With r2SCAN meta-GGA, we obtain for HgPbS4Zn2 (R3m, rhombohedral) (in the CdHgZn2S4 lattice) a lowest optical phonon frequency at Γ (imaginary shown as negative) of -35.81 cm-1.
With r²SCANh, we obtain for AgRbSe (P4/nmm, tetragonal) a calculated minimum direct band gap of 1.498 eV.